{"compound": "ZrB2", "space_group": "P6/mmm", "system": "Cd migration by the interstitial mechanism", "method": "optB86b-vdW on r²SCAN geometries", "remark": "not checked against measurements; may not be converged with the cell's size; a lower path may be missing", "formation energy of the highest transition state for Cd migration, referenced to bulk Cd [eV]": 15.37}
{"compound": "TaN", "space_group": "P-62m", "system": "Ir_i migration", "method": "r²SCAN", "remark": "not checked against measurements; may not be converged with the cell's size", "formation energy of the highest transition state for Ir migration, referenced to bulk Ir [eV]": 11.00}